DFT results

Q: What does r2SCAN give for Li2CrTi3N6 in Pm, monoclinic?
A: The density is 3.75 g/cm³, the energy above competing phases is 72 meV/atom and the cohesive energy is 5.45 eV/atom.

Q: What does r2SCAN+rVV10 give for WNi3P4 in C2/m, monoclinic?
A: The density is 7.83 g/cm³, the energy above competing phases is 32 meV/atom, the cohesive energy is 5.14 eV/atom and the states at Fermi level is 0.33 per eV per atom.

Q: What does r2SCAN give for Ba3Zn2O5 in C2/c, monoclinic?
A: The density is 5.85 g/cm³, the energy above competing phases is 20 meV/atom and the cohesive energy is 4.68 eV/atom.

Task: estimate the r2SCAN result for LaAg5In2 in Pm, monoclinic.
Answer: density 8.86 g/cm³, energy above competing phases 25 meV/atom, cohesive energy 3.12 eV/atom and states at Fermi level 0.38 per eV per atom

Q: What does r2SCAN give for ScInN in P-3m1?
A: The density is 4.95 g/cm³, the energy above competing phases is 361 meV/atom, the cohesive energy is 4.83 eV/atom and the states at Fermi level is 0.23 per eV per atom.

Task: estimate the r2SCAN result for NiSn in P63/mmc.
Answer: density 8.67 g/cm³, cohesive energy 4.17 eV/atom and states at Fermi level 0.481 per eV per atom

Q: What does r2SCAN give for SrCr3Ga5 in Pnma, orthorhombic?
A: The density is 5.93 g/cm³, the cohesive energy is 3.10 eV/atom and the states at Fermi level is 0.357 per eV per atom.

Q: What does r2SCAN give for SrY2Se4 in P2/m, monoclinic?
A: The density is 4.54 g/cm³ and the cohesive energy is 5.12 eV/atom.
As measured, SrY2Se4 (CaFe2O4 type, Pnma) has a density of 5 g/cm³ (X-ray density).

Q: What does r2SCAN give for SrTa3Au in I4mm, tetragonal?
A: The density is 11.88 g/cm³, the energy above competing phases is 609 meV/atom, the cohesive energy is 5.54 eV/atom and the states at Fermi level is 1.11 per eV per atom.

Q: What does r2SCAN give for La6O8(O2) in C2/m, monoclinic?
A: The density is 6.42 g/cm³, the energy above competing phases is 4 meV/atom and the cohesive energy is 6.73 eV/atom.

Q: What does r2SCAN+rVV10 give for ZrNbFe2Co2AlSn in P-4m2, tetragonal?
A: The density is 8.14 g/cm³, the energy above competing phases is 116 meV/atom, the cohesive energy is 5.26 eV/atom and the states at Fermi level is 0.31 per eV per atom.

Q: What does r2SCAN+rVV10 give for La3NbS5 in Cm, monoclinic?
A: The density is 5.42 g/cm³, the energy above competing phases is 53 meV/atom, the cohesive energy is 6.08 eV/atom and the states at Fermi level is 0.21 per eV per atom.

Q: What does r2SCAN give for Sr3Y2Sb4 in Pnma, orthorhombic?
A: The density is 4.76 g/cm³, the energy above competing phases is 112 meV/atom and the cohesive energy is 3.85 eV/atom.

Task: estimate the r2SCAN result for MoMnC in P2/m, monoclinic.
Answer: density 7.76 g/cm³, energy above competing phases 12 meV/atom, cohesive energy 5.60 eV/atom and states at Fermi level 0.39 per eV per atom

Task: estimate the r2SCAN result for Cr4B in P6_3mc, hexagonal.
Answer: density 6.34 g/cm³, energy above competing phases 328 meV/atom and cohesive energy 3.87 eV/atom
Experiment gives Cr4B (Fddd) a density of 6.24 g/cm³ (X-ray).

Q: What does r2SCAN+rVV10 give for Mn3As in Cmcm?
A: The density is 6.88 g/cm³, the cohesive energy is 3.66 eV/atom and the states at Fermi level is 0.34 per eV per atom.